r2SCAN predicts that a Ga atom (bonded to 4 O; 3.54 Å from the defect) at an O vacancy holding one H (charge -1; as H on metal; the missing O was bonded to 2 In and 1 Zn; nearest metals In at 1.5 Å, In at 1.8 Å, Zn at 2.1 Å, Ga at 3.3 Å and Zn at 3.5 Å) in amorphous InGaZnO4 of low density (5.24 g/cm³) (remark: not checked against measurements; a learned potential made the glass; it may ionize in a larger cell; metals trap two of the electrons, and in HSE06 such forms are almost never as stable as charge +1; without the cell's charged background, about 0.2 eV higher per unit of positive charge; with the core hole its sign may differ) has a Ga 1s BE shift (initial state only) vs. mean Ga BE of the defect-free film of -0.04 eV and an initial-state gallium 1s core-electron binding energy minus that of the same atom without the defect of -0.05 eV.
r2SCAN gives a Ga atom (with a share of the trapped electrons; neighbours O at 1.85, 1.93 and 1.99 Å; nearest metal Ga at 2.47 Å; 1.46 Å from the defect) at an O vacancy with one H 2.4 Å away (charge -1; as H on metal; the missing O was bonded to 4 Ga; the metals nearest to the vacant site are Ga at 1.2 Å, Ga at 1.5 Å, Ga at 3.2 Å, Ga at 3.4 Å and Ga at 3.4 Å) in amorphous Ga2O3 (remark: not checked against measurements; a learned potential made the glass; metals trap two of the electrons; without the cell's charged background, about 0.2 eV higher per unit of positive charge; with the core hole its sign may differ) a Ga 1s BE shift (initial state only) vs. mean Ga BE of the defect-free film of 0.29 eV and an initial-state gallium 1s core-electron binding energy minus that of the same atom without the defect of 0.56 eV.
r2SCAN gives a Ga atom (neighbours O at 1.82, 1.85, 1.90 and 1.91 Å; nearest metal Ga at 3.02 Å; 2.16 Å from the defect) at an O vacancy (charge +2; the missing O was bonded to 2 Ga and 2 Zn; nearest metals Ga at 2.2 Å, Zn at 2.4 Å, Ga at 2.4 Å, Zn at 2.7 Å and Zn at 2.8 Å) in amorphous Ga-Zn oxide (Ga:Zn = 2:1) (remark: not checked against measurements; a learned potential made the glass; without the cell's charged background, about 0.2 eV higher per unit of positive charge; with the core hole its sign may differ) a Ga 1s BE shift (initial state only) vs. mean Ga BE of the defect-free film of 0.71 eV and an initial-state gallium 1s core-electron binding energy minus that of the same atom without the defect of 0.67 eV.
r2SCAN gives a Ga atom (bonded to 4 O; 3.43 Å from the defect) at interstitial H (charge -1; as H on metal; nearest metals Ga at 1.5 Å, Zn at 2.3 Å, Ga at 3.1 Å, Ga at 3.2 Å and Ga at 3.2 Å) in In-Ga-Zn oxide (amorphous, 1:2:1 metal atomic ratio) (remark: not checked against measurements; a learned potential made the glass; usually not the lowest form at this charge; without the cell's charged background, about 0.2 eV higher per unit of positive charge; with the core hole its sign may differ) a Ga 1s BE shift (initial state only) vs. mean Ga BE of the defect-free film of -0.03 eV and an initial-state gallium 1s core-electron binding energy minus that of the same atom without the defect of 0.17 eV.
r2SCAN gives a Ga atom (bonded to 4 O; 3.35 Å from the defect) at interstitial H (charge -1; as H on metal; nearest metals Ga at 1.5 Å, Ga at 1.7 Å, Ga at 2.9 Å, In at 3.0 Å and In at 3.3 Å) in In-Ga-O in the amorphous phase (In:Ga at. ratio 1:1) (remark: not checked against measurements; a learned potential made the glass; usually not the lowest form at this charge; without the cell's charged background, about 0.2 eV higher per unit of positive charge; with the core hole its sign may differ) a Ga 1s BE shift (initial state only) vs. mean Ga BE of the defect-free film of -0.02 eV and an initial-state gallium 1s core-electron binding energy minus that of the same atom without the defect of -0.11 eV.
r2SCAN predicts that a Ga atom (bonded to 4 O; 3.14 Å from the defect) at an O vacancy (charge 0; the missing O was bonded to 3 Ga; nearest metals Ga at 1.5 Å, Ga at 1.7 Å, Ga at 2.4 Å, Ga at 3.1 Å and Ga at 3.4 Å) in Ga-Zn-O in the amorphous phase (Ga:Zn at. ratio 5:1) (remark: not checked against measurements; a learned potential made the glass; with the core hole its sign may differ) has a Ga 1s BE shift (initial state only) vs. mean Ga BE of the defect-free film of -0.10 eV and an initial-state gallium 1s core-electron binding energy minus that of the same atom without the defect of -0.14 eV.
r2SCAN predicts that a Ga atom (bonded to 4 O; 2.53 Å from the defect) at interstitial H (charge -1; as a hydroxyl; nearest metals Ga at 2.3 Å, Ga at 2.5 Å, Ga at 2.6 Å, Ga at 2.7 Å and Ga at 2.7 Å) in In-Ga-O in the amorphous phase (In:Ga at. ratio 1:5) (remark: not checked against measurements; a learned potential made the glass; metals trap two of the electrons, and in HSE06 such forms are almost never as stable as charge +1; includes a lasting rearrangement of the glass; without the cell's charged background, about 0.2 eV higher per unit of positive charge; with the core hole its sign may differ) has a Ga 1s BE shift (initial state only) vs. mean Ga BE of the defect-free film of 0.33 eV and an initial-state gallium 1s core-electron binding energy minus that of the same atom without the defect of -0.05 eV.
r2SCAN gives a Ga atom (bonded to 5 O; 2.56 Å from the defect) at an O vacancy holding one H (charge -1; as H on metal; the missing O was bonded to 1 In and 2 Ga; nearest metals Ga at 1.5 Å, In at 1.6 Å, Ga at 2.3 Å, Ga at 3.3 Å and In at 3.4 Å) in amorphous In-Ga oxide (In:Ga = 1:2) (remark: not checked against measurements; a learned potential made the glass; metals trap two of the electrons, and in HSE06 such forms are almost never as stable as charge +1; without the cell's charged background, about 0.2 eV higher per unit of positive charge; with the core hole its sign may differ) a Ga 1s BE shift (initial state only) vs. mean Ga BE of the defect-free film of 0.40 eV and an initial-state gallium 1s core-electron binding energy minus that of the same atom without the defect of 0.21 eV.
r2SCAN predicts that a Ga atom (with a share of the trapped electrons; neighbours O at 1.98, 1.98 and 2.12 Å; nearest metal Ga at 3.11 Å; 2.49 Å from the defect) at interstitial H (charge -1; as a hydroxyl; nearest metals Zn at 2.5 Å, Ga at 2.5 Å, Zn at 2.6 Å, Ga at 2.7 Å and Zn at 2.8 Å) in Ga-Zn-O in the amorphous phase (Ga:Zn at. ratio 1:2) (remark: not checked against measurements; a learned potential made the glass; it may ionize in a larger cell; metals trap two of the electrons, and in HSE06 such forms are almost never as stable as charge +1; without the cell's charged background, about 0.2 eV higher per unit of positive charge; with the core hole its sign may differ) has a Ga 1s BE shift (initial state only) vs. mean Ga BE of the defect-free film of -0.47 eV and an initial-state gallium 1s core-electron binding energy minus that of the same atom without the defect of -0.71 eV.
r2SCAN predicts that a Ga atom (bonded to 4 O; 3.87 Å from the defect) at interstitial H (charge -1; as H on metal; nearest metals Zn at 1.7 Å, Ga at 1.7 Å, Zn at 2.5 Å, Zn at 2.9 Å and Zn at 3.1 Å) in In-Ga-Zn oxide (amorphous, 1:3:6 metal atomic ratio) (remark: not checked against measurements; a learned potential made the glass; usually not the lowest form at this charge; without the cell's charged background, about 0.2 eV higher per unit of positive charge; with the core hole its sign may differ) has a Ga 1s BE shift (initial state only) vs. mean Ga BE of the defect-free film of 0.09 eV and an initial-state gallium 1s core-electron binding energy minus that of the same atom without the defect of 0.07 eV.
r2SCAN gives a Ga atom (bonded to 5 O; 3.78 Å from the defect) at an O vacancy holding one H (charge -1; as H on metal; the missing O was bonded to 1 In, 1 Ga and 2 Zn; nearest metals Zn at 1.9 Å, Zn at 2.0 Å, Ga at 2.2 Å, In at 2.2 Å and Ga at 3.4 Å) in In-Ga-Zn oxide (amorphous, 1:4:1 metal atomic ratio) (remark: not checked against measurements; a learned potential made the glass; metals trap two of the electrons, and in HSE06 such forms are almost never as stable as charge +1; includes a lasting rearrangement of the glass; without the cell's charged background, about 0.2 eV higher per unit of positive charge; with the core hole its sign may differ) a Ga 1s BE shift (initial state only) vs. mean Ga BE of the defect-free film of 0.39 eV and an initial-state gallium 1s core-electron binding energy minus that of the same atom without the defect of 0.52 eV.
r2SCAN predicts that a Ga atom (bonded to 4 O; 3.29 Å from the defect) at an O vacancy (charge +2; the missing O was bonded to 1 In, 1 Ga and 1 Zn; nearest metals Ga at 1.9 Å, Zn at 2.0 Å, In at 2.6 Å, Ga at 3.3 Å and Ga at 3.3 Å) in amorphous In-Ga-Zn oxide (In:Ga:Zn = 2:1:2) (remark: not checked against measurements; a learned potential made the glass; includes a lasting rearrangement of the glass; without the cell's charged background, about 0.2 eV higher per unit of positive charge; with the core hole its sign may differ) has a Ga 1s BE shift (initial state only) vs. mean Ga BE of the defect-free film of 0.02 eV and an initial-state gallium 1s core-electron binding energy minus that of the same atom without the defect of -0.04 eV.
r2SCAN gives a Ga atom (bonded to 4 O; 2.36 Å from the defect) at interstitial H (charge -1; as a hydroxyl; nearest metals Ga at 2.4 Å, In at 2.5 Å, In at 2.8 Å, In at 3.0 Å and In at 3.6 Å) in In-Ga-Zn oxide (amorphous, 3:2:1 metal atomic ratio) (remark: not checked against measurements; a learned potential made the glass; it may ionize in a larger cell; metals trap two of the electrons, and in HSE06 such forms are almost never as stable as charge +1; without the cell's charged background, about 0.2 eV higher per unit of positive charge; with the core hole its sign may differ) a Ga 1s BE shift (initial state only) vs. mean Ga BE of the defect-free film of 0.18 eV and an initial-state gallium 1s core-electron binding energy minus that of the same atom without the defect of 0.27 eV.
r2SCAN gives a Ga atom (bonded to 4 O; 3.57 Å from the defect) at an O vacancy holding one H (charge +1; as H on metal; the missing O was bonded to 2 Ga and 1 Zn; nearest metals Ga at 1.8 Å, Ga at 2.7 Å, Zn at 3.0 Å, Zn at 3.5 Å and Ga at 3.6 Å) in Ga-Zn-O in the amorphous phase (Ga:Zn at. ratio 1:1) (remark: not checked against measurements; a learned potential made the glass; without the cell's charged background, about 0.2 eV higher per unit of positive charge; with the core hole its sign may differ) a Ga 1s BE shift (initial state only) vs. mean Ga BE of the defect-free film of -0.09 eV and an initial-state gallium 1s core-electron binding energy minus that of the same atom without the defect of -0.08 eV.
r2SCAN gives a Ga atom (bonded to 4 O; 2.84 Å from the defect) at an O vacancy holding one H (charge +1; as H on metal; the missing O was bonded to 2 In and 1 Ga; nearest metals In at 1.8 Å, In at 2.2 Å, Ga at 2.8 Å, In at 3.2 Å and In at 3.6 Å) in In-Ga-Zn oxide (amorphous, 10:1:1 metal atomic ratio) (remark: not checked against measurements; a learned potential made the glass; without the cell's charged background, about 0.2 eV higher per unit of positive charge; with the core hole its sign may differ) a Ga 1s BE shift (initial state only) vs. mean Ga BE of the defect-free film of 0.33 eV and an initial-state gallium 1s core-electron binding energy minus that of the same atom without the defect of 0.29 eV.
r2SCAN gives a Ga atom (bonded to 4 O; 2.78 Å from the defect) at interstitial H (charge -1; as a hydroxyl; nearest metals Ga at 2.6 Å, Ga at 2.6 Å, Ga at 2.8 Å, Ga at 3.4 Å and Zn at 3.4 Å) in amorphous In-Ga-Zn oxide (In:Ga:Zn = 2:3:1) (remark: not checked against measurements; a learned potential made the glass; it may ionize in a larger cell; metals trap two of the electrons, and in HSE06 such forms are almost never as stable as charge +1; without the cell's charged background, about 0.2 eV higher per unit of positive charge; with the core hole its sign may differ) a Ga 1s BE shift (initial state only) vs. mean Ga BE of the defect-free film of 0.06 eV and an initial-state gallium 1s core-electron binding energy minus that of the same atom without the defect of -0.08 eV.
r2SCAN gives a Ga atom (with a share of the trapped electrons; neighbours O at 1.88, 1.88 and 1.99 Å; nearest metal Zn at 2.50 Å; 2.54 Å from the defect) at interstitial H (charge -1; as a hydroxyl; nearest metals Zn at 2.3 Å, Zn at 2.4 Å, Zn at 2.5 Å, Ga at 2.5 Å and Zn at 2.7 Å) in amorphous Ga-Zn oxide (Ga:Zn = 1:5) (remark: not checked against measurements; a learned potential made the glass; metals trap two of the electrons, and in HSE06 such forms are almost never as stable as charge +1; includes a lasting rearrangement of the glass; without the cell's charged background, about 0.2 eV higher per unit of positive charge; with the core hole its sign may differ) a Ga 1s BE shift (initial state only) vs. mean Ga BE of the defect-free film of 0.30 eV and an initial-state gallium 1s core-electron binding energy minus that of the same atom without the defect of 0.45 eV.